Co₂SbBr₈ (space group C2/m, no. 12)
functional: r2SCAN+U+rVV10 shifted to the HSE06 gap
theoretical absorption threshold measured from the band-gap energy: 0.13 eV
direct-transition absorption onset at α = 10 × 10⁴ cm⁻¹: 0.65 eV
coefficient of direct absorption for 589 nm light: 4.8 per μm
ideal PCE at 0.5 μm absorber thickness (direct transitions only): 13.7 %

C₈H₁₁NO₇ (space group P1̄, no. 2)
functional: r2SCAN+rVV10 shifted to the HSE06 gap
theoretical absorption threshold measured from the band-gap energy: 0.53 eV
direct-transition absorption onset at α = 10 × 10⁴ cm⁻¹: 3.28 eV
coefficient of direct absorption for 589 nm light: 0.00 per μm
ideal PCE at 0.5 μm absorber thickness (direct transitions only): 3.9 %

C₈H₅NO₂ (space group P1̄, no. 2)
functional: r2SCAN+rVV10 shifted to the HSE06 gap
theoretical absorption threshold measured from the band-gap energy: 0.10 eV
direct-transition absorption onset at α = 10 × 10⁴ cm⁻¹: 3.26 eV
coefficient of direct absorption for 589 nm light: 0.00 per μm
ideal PCE at 0.5 μm absorber thickness (direct transitions only): 2.9 %

Au₃K₂RbP₂ (space group R3̄m, no. 166)
functional: r2SCAN+rVV10 shifted to the HSE06 gap
theoretical absorption threshold measured from the band-gap energy: 0.03 eV
direct-transition absorption onset at α = 10 × 10⁴ cm⁻¹: 2.15 eV
coefficient of direct absorption for 589 nm light: 8.3 per μm
ideal PCE at 0.5 μm absorber thickness (direct transitions only): 28.4 %

RbIrH2Cl8 (space group P-1)
functional: r2SCAN+rVV10 shifted to the HSE06 gap
theoretical absorption threshold measured from the band-gap energy: 0.02 eV
direct-transition absorption onset at α = 10 × 10⁴ cm⁻¹: 1.23 eV
coefficient of direct absorption for 589 nm light: 20 per μm
ideal PCE at 0.5 μm absorber thickness (direct transitions only): 31.7 %

BaSrMnSe3 (space group Cmcm)
functional: r2SCAN+rVV10 shifted to the HSE06 gap
theoretical absorption threshold measured from the band-gap energy: 0.52 eV
direct-transition absorption onset at α = 10 × 10⁴ cm⁻¹: 3.37 eV
coefficient of direct absorption for 589 nm light: 0.00 per μm
ideal PCE at 0.5 μm absorber thickness (direct transitions only): 3.3 %

Cd₂Ba₂O₂TeSe (space group P3m1, no. 156)
functional: r2SCAN+rVV10 shifted to the HSE06 gap
theoretical absorption threshold measured from the band-gap energy: 0.98 eV
direct-transition absorption onset at α = 10 × 10⁴ cm⁻¹: 3.11 eV
coefficient of direct absorption for 589 nm light: 0.32 per μm
ideal PCE at 0.5 μm absorber thickness (direct transitions only): 10.9 %

GaPTeS₃ (space group P1, no. 1)
functional: r2SCAN+rVV10 shifted to the HSE06 gap
theoretical absorption threshold measured from the band-gap energy: 0.67 eV
direct-transition absorption onset at α = 10 × 10⁴ cm⁻¹: 3.42 eV
coefficient of direct absorption for 589 nm light: 0.00 per μm
ideal PCE at 0.5 μm absorber thickness (direct transitions only): 5.7 %

AgGdSe₂ (space group I4₁md, no. 109)
functional: r2SCAN+rVV10 shifted to the HSE06 gap
theoretical absorption threshold measured from the band-gap energy: 0.41 eV
direct-transition absorption onset at α = 10 × 10⁴ cm⁻¹: 2.79 eV
coefficient of direct absorption for 589 nm light: 4.1 per μm
ideal PCE at 0.5 μm absorber thickness (direct transitions only): 20.9 %

Ru₂ZnO₆ (space group P4₂/mnm, no. 136)
functional: r2SCAN shifted to the HSE06 gap
theoretical absorption threshold measured from the band-gap energy: 0.01 eV
direct-transition absorption onset at α = 10 × 10⁴ cm⁻¹: 1.61 eV
coefficient of direct absorption for 589 nm light: 43 per μm
ideal PCE at 0.5 μm absorber thickness (direct transitions only): 32.4 %

Ag2Zn2F7 (space group P-1)
functional: r2SCAN shifted to the HSE06 gap
theoretical absorption threshold measured from the band-gap energy: 0.07 eV
direct-transition absorption onset at α = 10 × 10⁴ cm⁻¹: 0.94 eV
coefficient of direct absorption for 589 nm light: 2.7 per μm
ideal PCE at 0.5 μm absorber thickness (direct transitions only): 22.5 %

Sc₂HoNa₃Se₆ (space group C2/m, no. 12)
functional: r2SCAN shifted to the HSE06 gap
remark: 4f levels left out
theoretical absorption threshold measured from the band-gap energy: 0.75 eV
direct-transition absorption onset at α = 10 × 10⁴ cm⁻¹: 3.21 eV
coefficient of direct absorption for 589 nm light: 0.00 per μm
ideal PCE at 0.5 μm absorber thickness (direct transitions only): 2.6 %